NaAg2SbS3 (Cc)
functional: hybrid DFT (HSE06)
calculated Eg^dir: 2.56 eV

SrCdHf2O6 (Imm2)
functional: r2SCAN+rVV10
theoretical density: 8.33 g/cm3
energy above the convex hull of competing phases: 38 meV/atom
cohesive energy: 6.62 eV/atom

tetragonal Al7NiTi2 (I4/mmm)
functional: DFT (r2SCAN)
E_f: -0.5 eV/atom

LaTh2FeSb6 (C222)
functional: DFT (r2SCAN)
calculated band-gap energy: 0.0 eV